First-principles data

We ran rev-vdW-DF2//r2SCAN+rVV10 on the etch step (*Ge)SiF3 + *Ge-F → *Ge + *Ge + SiF4(g) (SiF4 leaving, with a neighbour's F; once the site has reacted with 2 F2; Ge in place of three of the site's Si neighbours) on Si(100)-(2×1), with one F on each dimer atom (1.18 nm² cell) (remark: r2SCAN+rVV10 missed its lab check on desorption) and found that its reaction energy including product desorption is -0.44 eV and its energy to desorb the gaseous product is 0.30 eV.